{"formula": "YLiRb2F6", "sg": "Fm-3m", "xc": "DFT-HSE06", "computed band gap [eV]": 9.3}